First-principles data

Task: estimate the r2SCAN result for Cs<sub>3</sub>Ta(O<sub>2</sub>)<sub>4</sub> (I-42m, No. 121).
Answer: ΔH<sub>f</sub> -1.57 eV per atom

Q: What does LDA give for the (221) surface of B2 NiGa (Pm-3m) (no spin)?
A: The work function is 4.91 eV.

Task: estimate the r2SCAN+rVV10 result for Y<sub>3</sub>CoO<sub>6</sub> (Cmc2<sub>1</sub>, No. 36).
Answer: maximum local moment m<sub>max</sub> 2.70 μ_B, saturation magnetization 0.36 T and energy of the lowest non-ferromagnetic order relative to the ferromagnetic state 1 meV per magnetic atom

Task: estimate the r2SCAN+rVV10 result for KSbO<sub>2</sub> (C2/c, No. 15).
Answer: crystal density 4.42 g cm⁻³, E<sub>hull</sub> (compound itself excluded from the hull) -36 meV atom⁻¹ and crystal binding energy relative to isolated atoms 4.03 eV per atom

Task: estimate the r2SCAN result for Tb<sub>2</sub>CoAl<sub>4</sub>Ge<sub>2</sub> (I4/mmm, No. 139).
Answer: bulk modulus K 99 GPa

Q: What does the study of adsorption in HSE06+D4 (starting from r2SCAN+rVV10's structures) give for a (010) slab of AgSn<sub>2</sub>Te<sub>3</sub> (Immm, No. 71)?
A: The CO adsorption energy (HSE06+D4) is -0.15 eV.

Q: What does RPBE give for the (111) surface of NiCu3 (Pm-3m)?
A: The RPBE ΔE<sub>ads</sub>(*H) is -0.34 eV, the RPBE ΔE<sub>ads</sub>(*S) is -1.199 eV and the RPBE adsorption energy difference E<sub>ads</sub>(H) − E<sub>ads</sub>(S) is 0.86 eV.

Q: What does r2SCAN give for Ag<sub>3</sub>Zn (Cmce, No. 64)?
A: The net magnetization is 0.00 Bohr magnetons per atom.

Q: What does an optimally tuned hybrid (PBE-based) give for corundum-type In<sub>2</sub>O<sub>3</sub>?
A: The optimally tuned short-range exact-exchange fraction is 22.1 % and the spread of the Wannier function used for tuning is 1.27 Å².

Task: estimate the r2SCAN result for a (021) slab of VRh (Cmmm, No. 65).
Answer: surface energy γ 2.58 J m⁻²

Task: estimate the r2SCAN+rVV10 result for a (100) slab of orthorhombic perovskite NdLuO<sub>3</sub> (remark: about 0.3 eV more on a face of like energy; 4f levels left out).
Answer: E<sub>vac</sub> − E<sub>CBM</sub> (semilocal DFT) 0.71 eV and ionization potential (semilocal DFT) 5.72 eV

Task: estimate the r2SCAN result for HfTi<sub>4</sub>N<sub>4</sub> (I4/m, No. 87).
Answer: elongation of the Wulff shape 1, equilibrium morphology flatness 1.016, Wulff area ratio A<sub>hkl</sub>/A<sub>total</sub> for the dominant form 66 %, average surface energy γ<sub>avg</sub> of the Wulff particle 1.60 J m⁻², E<sub>form</sub> (5 nm NP) -1.601 eV per atom and sphericity of the equilibrium crystal shape 0.81